We ran harmonic transition-state theory on rev-vdW-DF2 on the reaction CHCHCHCHCHCH* + O* → CHCHCHCHCCH* + OH* on the W(110) surface (remark: this method missed its lab check on barriers) and found that its lg(kf/s⁻¹) at 200 °C, site-normalised, unit coverages is -2.5, its lg(kf/s⁻¹) at 300 °C, site-normalised, unit coverages is 0.3, its lg(kf/s⁻¹) at 400 °C, site-normalised, unit coverages is 2.2 and its log10 kb (s⁻¹ per site, unit coverages) at 300 °C is 3.2.

We ran r2SCAN ΔSCF on r2SCAN+rVV10 geometries on a C atom (in CHO2Ru; bonded to H and 2 O) of the adsorbed product of the step O-Ru(C5H5)* + HCOOH → O-Ru(O2CH)* + CpH (earlier: RuCp2 binds at O-H and loses Cp as CpH) on (101) surface of α-cristobalite SiO₂ with a single-silanol density of 4.9 nm⁻² (areal coverage of 0.61 per square nanometer) (remark: not checked against measurements; the product may have lower forms; less sure, as electrons probably drifted into a level that the hole pulls down) and found that its ΔBE(C 1s) vs. C bonded to H and 2 O in HCOOH(g) is -1.84 eV and its final-state relaxation contribution to the C 1s core-level binding-energy shift vs. gaseous HCOOH (C bonded to H and 2 O) is -2.39 eV.

We ran HSE06 on a V_O complex with 2 N replacing 2 neighboring O, near the a-Al₂O₃/a-In₃GaZn₂O₈ interface (a-In₃GaZn₂O₈ side of interface 1, d = 0.4 Å) (remark: one site in one model; a metastable level; the glass itself may hold the carrier; involves a charge at which two N have bonded as N2 or its anion; includes a wider rearrangement of the stack; a broken-symmetry spin state; this method missed its lab check) and found that its thermodynamic transition level ε(+3/+2) relative to the valence band maximum of amorphous In₃GaZn₂O₈ is 1.82 eV.

When the gas-phase conversion of SiHCl(OH)₂ to SiH(OH)₃ via protonolysis by H₂O with release of HCl is calculated with transition-state theory with Eckart tunneling on ωB97M-V//ωB97X-D3(BJ) (remark: this method missed its lab check on rates), the base-10 logarithm of the limiting high-pressure rate constant k∞ in cm³ molecule⁻¹ s⁻¹ at 100 °C is -22.7, the base-10 logarithm of the limiting high-pressure rate constant k∞ in cm³ molecule⁻¹ s⁻¹ at 200 °C is -21.0, the base-10 logarithm of the limiting high-pressure rate constant k∞ in cm³ molecule⁻¹ s⁻¹ at 300 °C is -19.8 and the base-10 logarithm of the limiting high-pressure rate constant k∞ in cm³ molecule⁻¹ s⁻¹ at 400 °C is -18.9.

We ran ωB97M-V//ωB97X-D3(BJ) on the exit-channel complex of the protolysis ZrHF₃(g) + H₂(g) → ZrH₂F₂(g) + HF(g) (total electron spin 0) (remark: not checked against measurements) and found that its enthalpy minus the summed enthalpies of the isolated reactants, all at 298 K is 183.1 kJ mol⁻¹.

We ran RPBE on rescaled r2SCAN geometries on interstitial He (Heᵢ) in NiAl (nickel monoaluminide) in Pm3̄m, cubic (other low-energy He position, 2 Ni + 4 Al coordination, distance to nearest ideal Ni site 1.43 Å) (remark: not checked against measurements) and found that its ZPE-uncorrected site energy measured from the r2SCAN-preferred helium site (coordination of 1 Ni and 1 Al) is 0.02 eV.

We ran ωB97M-V/C-PCM//B3LYP-D4 on aqueous-phase Ge–O bond scission by F⁻ in the Ge(OH)₃-OSiH₃ model cluster for the oxide of SiGe (no further explicit solvent waters, etchant at 1 M, associative pathway) (remark: this method missed its lab check; with so few waters the separated reactants lie too high, so the etchant seems too reactive) and found that its ΔGRC relative to isolated reactants (T = 25 °C) is -40.7 kJ mol⁻¹, its Gibbs free energy change at 25 °C from the separated reactants to transition state 1 (Ge-F bond-forming step) is -34.2 kJ mol⁻¹, its relative Gibbs energy of the intermediate adduct (25 °C, separated reactants taken as zero) is -79.0 kJ mol⁻¹, its Gibbs free energy of TS2 (Ge–O bond cleavage) relative to the separated reactants at 25 °C is -7.9 kJ mol⁻¹ and its ΔG(separated reactants → product complex) at 25 °C is -14.7 kJ mol⁻¹.

We ran r²SCAN on an In atom (bonded to 5 O and 1 H; to 5 O without the defect; 2.25 Å from the defect) at an O vacancy with one H 4.1 Å away (charge +1; as H on metal; the missing O was bonded to 2 Ga and 1 Zn; the metals nearest to the vacant site are Zn at 2.0 Å, Ga at 2.5 Å, Ga at 3.3 Å, In at 3.6 Å and In at 3.7 Å) in amorphous InGaZnO4 of low density (4.75 g/cm³) (remark: not checked against measurements; a learned potential made the glass; includes a lasting rearrangement of the glass; without the cell's charged background, about 0.2 eV higher per unit of positive charge; with the core hole its sign may differ) and found that its ΔEB(In 1s, initial state) with respect to the pristine-film In average is 0.19 eV and its initial-state ΔBE(In 1s) vs. the same atom without the defect is -0.53 eV.

When the band of the umbrella of GeH3 bonded to Ge (one mode per cell) at the reacting site after the step Ge2H6(g) → Ge2H5* + H* (at the two atoms of one dimer (bare Si and bare Si)) on otherwise hydrogen-saturated 2×1 silicon (001) surface (supercell cross-section 2.4 nm²) is calculated with PBEsol (remark: not checked against measurements; the product may have lower forms), the absolute IR intensity A per cell (E-field perpendicular to the surface) is 8.5 km/mol.

We ran one-shot HSE06 on r2SCAN+rVV10 orbitals and geometries on a Pbcn HfO₂ (011) slab in vacuum (8 cation layers) (Miller indices referred to a 4.9 × 5.7 × 5.2 Å cell, 3 H₂O adsorbed per 38 Å² surface cell on each side) (remark: not checked against measurements) and found that its E − E_ref (ref.: bulk monoclinic P21/c with isolated H₂O at 0 K) is 53.1 meV per cation and its bulk energy of the parent phase with respect to monoclinic P21/c bulk is 65.4 meV per cation.

When a TiN(001)/P4mm-PbZr₀.₅Ti₀.₅O₃(001)/TiN(001) capacitor under short-circuit boundary conditions (16 cation planes thick, ending in (Zr,Ti)O2 below and PbO above, ordered alloy, rock-salt TiN strained to fit the film, abrupt single-domain model, polarized away from the top interface, planes counted from the interface that the polarization points away from) is calculated with r2SCAN+rVV10 (remark: not checked against measurements; the electrode is strained by up to 5.5%), the DOS at the Fermi level in cation layer 1 is 0.14 per eV per cation, the DOS at the Fermi level in cation layer 2 is 0.16 per eV per cation, the DOS at the Fermi level in cation layer 3 is 0.012 per eV per cation, the DOS at the Fermi level in cation layer 4 is 0.076 per eV per cation, the DOS at the Fermi level in cation layer 5 is 0.0048 per eV per cation and the DOS at the Fermi level in cation layer 6 is 0.11 per eV per cation.

When gaseous NbCl2 (name: niobium dichloride) is calculated with G0W0@ωB97X-D3(BJ)//ωB97X-D3(BJ) (remark: not checked against measurements), the binding energy of occupied level 7, counted from the highest, with levels of like energy grouped is 24.4 eV and the binding energy of occupied level 8, counted from the highest, with levels of like energy grouped is 24.9 eV.

When the band of the symmetric Si-N stretch of NH bonded to two Si (mixed with the symmetric Si-C stretch of CH3 bonded to Si; rock of CH3 bonded to Si; one mode per cell) at the reacting site after the step N-H* + SiMe2(NMe2)2 → N-SiMe2(NMe2)* + HNMe2 on β-Si3N4(0001) with 6.0 NH2 and 6.0 NH per nm² (1.5 nm² cell) is calculated with r2SCAN+rVV10 (remark: not checked against measurements; the product may have lower forms; less sure, as it couples to atoms that were held), the absolute IR intensity A per cell (E-field perpendicular to the surface) is 2.0 km/mol.

We ran DD-r2SCAN + one-dimensional multiphonon theory with HSE06 coupling on a substitutional Fe impurity at the Ge site (FeGe) in rutile germania (total magnetic moment 4 μB for q = 0 and 5 μB for q = -1, metastable configuration at q = 0) (remark: from an extrapolated curve; other routes probably dominate; such values missed their lab check badly, and real capture can be far faster) and found that its direct MPE hole capture cross section at 300 K (initial charge -1) is 2.3e-21 cm².

When MgZnO₂ (Pmc2₁) with Cl replacing 1.56% of the O atoms, a dopant density of 6.6×10²⁰ cm⁻³ (ordered alloy, periodic array of neutral dopants, site beside 2 Mg and 2 Zn, at the undoped r2SCAN lattice, site symmetry m) is calculated with r²SCAN (remark: the same calculation in HSE06 missed its lab check; another form is close in energy, and other methods may prefer it), the relative change in optical effective mass due to spin-orbit coupling for the undoped host with rigid bands at the same electron density is 0.0 %.

We ran r2SCAN on HSE06 geometries on the Ge–Ti complex (GeAl–TiAl) in AlN (aluminum nitride) (charge -1, spin 1/2, about Cs symmetry, nucleus: Ti with 4 N at 1.88 to 2.20 Å and 1 Ge at 2.62 Å, part of the defect and with the most spin) (remark: not checked against measurements) and found that its ⁴⁷Ti quadrupolar coupling constant is -25.0 MHz.

When CH₃CH₂CH₂* → CH₃CHCH₂* + H* on Al/Cu-terminated θ-CuAl₂(101) is calculated with harmonic transition-state theory on rev-vdW-DF2 (remark: this method missed its lab check on barriers), the log10 kf(200 °C) in s⁻¹ is 1.1, the log10 kf(300 °C) in s⁻¹ is 3.1, the log10 kf(400 °C) in s⁻¹ is 4.5 and the log10 kb (s⁻¹ per site, unit coverages) at 300 °C is 8.5.

We ran transition-state theory with Eckart tunneling on PBE0-D3(BJ)//ωB97X-D3(BJ) on the gas-phase protolysis MoCp2Cl2 + HI → MoCpCl2I + CpH (remark: the same calculation in ωB97M-V missed its lab check on rates; needs a change of spin, so may be far slower) and found that its log10 of the triplet-channel high-pressure limiting rate coefficient in cm³ molecule⁻¹ s⁻¹ at 100 °C is -31.3, its log10 of the triplet-channel high-pressure limiting rate coefficient in cm³ molecule⁻¹ s⁻¹ at 200 °C is -27.5, its log10 of the triplet-channel high-pressure limiting rate coefficient in cm³ molecule⁻¹ s⁻¹ at 300 °C is -25.0 and its log10 of the triplet-channel high-pressure limiting rate coefficient in cm³ molecule⁻¹ s⁻¹ at 400 °C is -23.2.

When SiH₄* dissociation into SiH₃* and H* on Si-terminated NbSi₂(101̄2) with 16.3 preadsorbed F atoms per nm² (cell cross-section 1.53 nm^2) is calculated with optB88-vdW//rev-vdW-DF2 (remark: the same calculation in rev-vdW-DF2 missed its lab check on clean surfaces' barriers; the surface itself rearranges; it may split as it lands; the layer has a lower arrangement that the search missed; the layer rearranges into a higher form than its reference, and a lower one may exist; may include a further rebuilding of the surface), the barrier height from the adsorbed reactant to the transition state is 1.68 eV.

When dissociative electron ionisation of an isolated InCl₂(NC₄H₈) molecule giving neutral InCl(NC₄H₈), Cl⁺ and 2 outgoing electrons (ligand: pyrrolidino) is calculated with CCSD(T)//ωB97X-D3(BJ) (remark: not checked against measurements), the 0 K thermochemical threshold energy is 16.58 eV.

When V_O near the a-SiO₂/β-Ga₂O₃(2̄01) interface (3.7 Å into the β-Ga2O3 from interface 1, at a site bonded to 3 Ga, Fermi level at the VBM of β-Ga2O3, against O2 molecules) is calculated with HSE06 (remark: one site in one model; a nearby site is lower; a lower state of another sort isn't counted; not converged with the cell's size; not checked against measurements), the formation energy of the +2 charge state is -1.03 eV.

When an O atom (bonded to 3 Hf at 1.98 to 2.20 Å; 2.4 Å from the defect's centre; 2.6 Å into the amorphous HfO2 from the interface) at an O dangling bond (backed by three Hf) (charge -1; 1.5 Å into the amorphous HfO2 from the interface) in a stack of HfO₂ (amorphous) on MoS₂ (monolayer) is calculated with PBEsol ΔSCF on HSE06+D3(BJ) geometries (remark: atoms' shifts narrowly missed their lab check; one small model of the interface), the defect-induced shift in the O 1s binding energy of the same atom is -0.17 eV, the O 1s core-level shift in the initial-state approximation, with respect to the same atom in the absence of the defect is -0.20 eV and the screening part of the defect-induced O 1s core-level shift (same atom, with vs. without the defect) is 0.03 eV.

We ran DD-r2SCAN on a substitutional Rh impurity at the Ti site (RhTi) in tetragonal STO in I4/mcm, tetragonal (M_tot = 3 μ_B at q = +2, M_tot = 2 μ_B at q = +1) (remark: depends on the cell's size; may include a distortion of the host itself) and found that its generalized coordinate change ΔQ, charge states +2/+1 is 1.75 amu^½ Å and its maximum atomic displacement between charge states +2 and +1 is 0.08 Å.

We ran ωB97X-D3(BJ) on the reactant complex of the gas-phase insertion Mo((CH3)3CN)2Cl2 + SiF2 → Mo((CH3)3CN)2(SiClF2)Cl (total electron spin 0) and found that its molar entropy at 298 K and 1 bar referenced to the isolated reactants is -172.8 J/(mol K), its r_Mo–F (extra reactant–reactant bond) is 2.34 Å, its Mayer bond order of the additional Mo–F bond between the two reactants is 0.21 and its overall charge on the first reactant's atoms by Hirshfeld (stockholder) partitioning is 0.14 e.